r2SCAN+U+rVV10 gives RbYVBr6 (P-31c) a magnetisation μ0M of 0.11 T.
r2SCAN gives Mg2Co12As7 (P-6) a magnetisation μ0M of 0.34 T and a spin polarisation P(EF) of 44 %.
r2SCAN+rVV10 predicts that Ba4RhAuCl2 (P2/m) has a magnetisation μ0M of 0.011 T and a spin polarisation P(EF) of -1 %.
r2SCAN predicts that Na6HgF12 (R-3) has a magnetisation μ0M of 0.18 T and a spin polarisation P(EF) of -100 %.
r2SCAN predicts that Rh2ZrIn (Fm-3m) has a magnetisation μ0M of 0.073 T and a spin polarisation P(EF) of 13 %.
r2SCAN+rVV10 gives K4Sc3UTe8 (R-3m) a magnetisation μ0M of 0.066 T.
r2SCAN predicts that MgZr4Co2In4 (P2/m) has a magnetisation μ0M of 0.021 T and a spin polarisation P(EF) of 5 %.
r2SCAN+rVV10 gives Tl2MnSb2S6 (C2/m) a magnetisation μ0M of 0.14 T and a spin polarisation P(EF) of 48 %.
r2SCAN gives Sc6IrBi2 (P-62m) a magnetisation μ0M of 0.17 T and a spin polarisation P(EF) of 34 %.
r2SCAN+U gives CaMn2(P2O7)2 (P1) a magnetisation μ0M of 0.31 T.
r2SCAN+rVV10 gives RbCuCrTe2Se (P2_1/m) a magnetisation μ0M of 0.18 T and a spin polarisation P(EF) of 21 %.
r2SCAN predicts that NbFe4Ni (F-43m) has a magnetisation μ0M of 1.39 T and a spin polarisation P(EF) of -25 %.